First-principles data

mBEEF predicts that the (11-20) surface of barium hexafluoroplumbate (BaPbF<sub>6</sub>) [R-3] (t<sub>film</sub> = 7.4 Å) (remark: doubtful: it includes the strain energy of another functional's geometry) has an E<sub>surf</sub> of 0.22 J m-2.
r2SCAN gives the (010) surface of RbBr<sub>2</sub>Cl [Cm] (t<sub>film</sub> = 12.8 Å) (remark: doubtful: it includes the strain energy of another functional's geometry) an E<sub>surf</sub> of 0.08 J m-2.